| Crystal | Symmetry | Case | Theory | Remark | Surface energy σ [J/m^2] |
|---|---|---|---|---|---|
| tetragonal Ti<sub>3</sub>RhPt<sub>2</sub> (110) | No. 123 | slab thickness = 8.0 Å | r2SCAN | - | 2.19 |
| orthorhombic ScTi<sub>3</sub> (001) | No. 59 | slab thickness = 20.9 Å | HISS | doubtful: it includes the strain energy of another functional's geometry | 1.82 |